Calculated properties

At the vdW-DF2 level, PtTiZr (Imma, No. 74) (remark: doubtful: it includes the strain energy of another functional's geometry) shows a formation enthalpy of -0.69 eV per atom.